First-principles data

When Au<sub>5</sub>Ba<sub>2</sub>Rb<sub>13</sub>Br<sub>10</sub> in P1 (close pair) is calculated with rev-vdW-DF2 (remark: doubtful: it includes the strain energy of another functional's geometry), the energy of the pair relative to the two isolated defects is 0.501 eV.

We ran optB88-vdW on the (100) surface of Ir3RhAl4 in I4/mmm (10.6 Å film) (remark: doubtful) and found that its average DOS within approximately ±0.2 eV of the Fermi level is 0.327 states/eV per atom.

When neutral Si on the Zn site (SiZn) in Zn<sub>2</sub>BaGeSi in I4mm (25-atom cell, from the pure elements) is calculated with HSE06 (remark: doubtful: it includes the strain energy of another functional's geometry), the defect formation enthalpy ΔH<sub>f</sub> is 1.2 eV.

We ran GGA-PBEsol on V<sub>2</sub>Ta<sub>4</sub>Si<sub>5</sub> in C2/c and found that its average DOS within approximately ±0.4 eV of the Fermi level is 0.544 states/eV per atom.

We ran r2SCAN+rVV10+SOC on a neutral interstitial Kr atom (Kr<sub>i</sub>) in Sn<sub>2</sub>GeTe<sub>4</sub> in P-1 (35-atom cell) and found that its average DOS within approximately ±0.4 eV of the Fermi level is 0.402 states/eV per atom.

We ran GGA-PBEsol on CdPb<sub>2</sub>S<sub>3</sub> in Immm and found that its mean atomic volume is 24 Å3/atom.

When Ba substituting for La in LaAuBi2 in P4/nmm (1 in 8) is calculated with r2SCAN+SOC, the average DOS within approximately ±0.4 eV of the Fermi level is 0.375 states/eV per atom.

When In<sub>6</sub>TeS<sub>3</sub>Se<sub>2</sub> in Cm is calculated with r2SCAN+D3(BJ), the directional harmonic mean hole mass ⟨1/m<sub>h</sub>*⟩⁻¹ is 0.282 m_e.